Q: What does optB88-vdW give for a 2D sheet of HfZrS2Se2?
A: The CBM depth below vacuum is 5.3 eV.

Task: estimate the r2SCAN+D3(BJ) result for a sheet of Bi2Te2Se (+2% biaxial strain in its plane).
Answer: CBM depth below vacuum 4.8 eV

Q: What does DFT (PBEsol) give for a 2D sheet of Sc2SeTe2 (uniaxially strained in-plane by +2.4%, normal to a shortest lattice vector, remaining dimensions unchanged)?
A: The CBM depth below vacuum is 4.8 eV.

Task: estimate the DFT (PBE) result for a 2D sheet of GeSe.
Answer: CBM depth below vacuum 3.4 eV